{"compound": "orthorhombic Hf3TiIr4", "space_group": "Imm2, no. 44", "system": "(100)-plane biaxial strain: -1.5%", "method": "PBEsol", "computed band gap [eV]": 0.00}
{"compound": "tetragonal SrY3Zn2", "space_group": "P4/mmm, no. 123", "method": "PBEsol", "computed band gap [eV]": 0.00}
{"compound": "rhombohedral Tl3AsSe3", "space_group": "R3m, no. 160", "method": "r2SCAN", "computed band gap [eV]": 1.01, "expt.": "band gap 1.3 eV"}
{"compound": "orthorhombic Pt5Al3", "space_group": "Cmmm, no. 65", "method": "WC", "computed band gap [eV]": 0.00}
{"compound": "monoclinic Ta5Cr", "space_group": "C2/m, no. 12", "system": "ε_[001] = +1%, uniaxial", "method": "HSEsol", "computed band gap [eV]": 0.00}
{"compound": "vacancy-ordered double perovskite Cs2HfBr6", "system": "at the lattice parameters of Cs2HfCl6", "method": "HISS", "computed band gap [eV]": 4.86}
{"compound": "monoclinic Al2HfN2", "space_group": "C2/m, no. 12", "method": "BEEF-vdW", "computed band gap [eV]": 0.00}
{"compound": "cubic CdHg3O4", "space_group": "Pm-3m, no. 221", "method": "HSE06", "computed band gap [eV]": 0.00}
{"compound": "Cu3Au-type Pt3In", "system": "(111)-plane biaxial strain: -0.8%", "method": "HISS", "computed band gap [eV]": 0.00, "expt.": "unstrained Pt3In (Cu3Au type, Pm-3m): band gap 0 eV (a metal, no gap)"}
{"compound": "monoclinic RhCuTe4", "space_group": "P2/m, no. 10", "method": "rev-vdW-DF2", "computed band gap [eV]": 0.00}
{"compound": "monoclinic Ir4CuPd5", "space_group": "P2/m, no. 10", "method": "LAK", "computed band gap [eV]": 0.00}
{"compound": "monoclinic Sr2Ca2IBr7", "space_group": "Cm, no. 8", "method": "HLE17", "computed band gap [eV]": 4.96}
{"compound": "CaZnSe2", "space_group": "R-3m", "method": "r2SCAN+D3(BJ)", "computed band gap [eV]": 2.12}
{"compound": "hexagonal ZrNi3Si2", "space_group": "P6/mmm, no. 191", "method": "PBEsol", "computed band gap [eV]": 0.00}
{"compound": "AgBO2", "space_group": "C2/m", "method": "evGW@r2SCAN", "computed band gap [eV]": 4.28}
{"compound": "CuAu-type CuInS2", "system": "(100) biaxial strain, ε_∥ = +3%, ε_⊥ = 0", "method": "HSE06", "computed band gap [eV]": 1.01, "expt.": "unstrained CuInS2 (chalcopyrite, I-42d): band gap 1.53 eV"}
{"compound": "orthorhombic CoCuAu8", "space_group": "Cmmm, no. 65", "method": "HSE06", "remark": "not the ground state", "computed band gap [eV]": 0.00}
{"compound": "tetragonal SrSO4", "space_group": "I41/amd, no. 141", "system": "at the lattice parameters of CaSO4", "method": "HSE06", "computed band gap [eV]": 8.59}
{"compound": "tetragonal Ti2ZnAl", "space_group": "I4/mmm, no. 139", "method": "HSE06", "computed band gap [eV]": 0.00}
{"compound": "rhombohedral Y3InCu4O8", "space_group": "R-3m, no. 166", "method": "GW (G₀W₀@r2SCAN)", "computed band gap [eV]": 2.89}
{"compound": "trigonal YTi2Al9", "space_group": "P-3m1, no. 164", "method": "r2SCAN", "computed band gap [eV]": 0.00}
{"compound": "rhombohedral SrCaTe2", "space_group": "R3m, no. 160", "method": "PBEsol", "computed band gap [eV]": 1.56}
{"compound": "orthorhombic Ba2Mg2SeS3", "space_group": "Pmm2, no. 25", "method": "PBEsol", "computed band gap [eV]": 2.00}
{"compound": "ZnSc2In", "space_group": "Pmmm", "method": "WC", "computed band gap [eV]": 0.00}
{"compound": "alpha-Li3Sb", "method": "r2SCAN", "computed band gap [eV]": 0.82, "expt.": "band gap 1.0 eV (α, Na3As type, thermal gap, approximate)"}
{"compound": "NaLaRuH6", "space_group": "F-43m", "method": "TM", "computed band gap [eV]": 2.41}
{"compound": "tetragonal Ba2Al7Si", "space_group": "P-4m2, no. 115", "method": "HSE06", "computed band gap [eV]": 0.00}
{"compound": "hexagonal Na2AgAuTe2", "space_group": "P-6m2, no. 187", "method": "HSE06", "computed band gap [eV]": 0.00}
{"compound": "Pb3GeO6", "space_group": "R-3", "system": "on the lattice of Pb3SnO6", "method": "HSE06", "computed band gap [eV]": 0.82}
{"compound": "orthorhombic MgCdO2", "space_group": "Pmmn, no. 59", "method": "HSE06", "computed band gap [eV]": 2.50}
{"compound": "YVO4", "space_group": "I41/amd", "system": "at 6 GPa", "method": "HSE06", "computed band gap [eV]": 4.50, "expt.": "YVO4 (I41/amd) at ambient pressure: band gap 3.8 eV"}
{"compound": "monoclinic Cd2AuAg6Zn3", "space_group": "C2/m, no. 12", "method": "r2SCAN", "computed band gap [eV]": 0.00}